First-principles data

When a neutral missing N atom (v_{N}) (site 1 of 4) in Sc5InN6 in Pmmm (24-atom cell) is calculated with LAK, the computed largest E_g near the Fermi energy is 0.596 eV and the computed E_LUMO − E_HOMO is 0.000 eV.